Calculated properties

## α-cristobalite SiO2(101) with 4.9 NH2 per nm², etch step (*O)2SiF2 + HF(g) → (*O)SiF3 + *OH (HF breaking the Si-O back bond; once the site has reacted with 1 HF), 1.63 nm² cell
transition-state theory on HSE06-D3(BJ)//r²SCAN+rVV10 with a ωB97M-V cluster correction results
remark: r2SCAN+rVV10 missed its lab check on barriers; the surface is metastable, as it has a lower form
common logarithm of the rate in s⁻¹ per empty site for crossing the barrier from the gas at 1 Torr and 25 °C: -11.6
common logarithm of the rate in s⁻¹ per empty site for crossing the barrier from the gas at 1 Torr and 250 °C: -5.9
common logarithm of the rate in s⁻¹ per empty site for crossing the barrier from the gas at 1 Torr and 600 °C: -2.8
log10 of the forward rate constant (s⁻¹) at 25 °C, starting from the adsorbed reactant: -10.7
log10 of the forward rate constant (s⁻¹) at 250 °C, starting from the adsorbed reactant: -0.9
log10 of the forward rate constant (s⁻¹) at 600 °C, starting from the adsorbed reactant: 4.3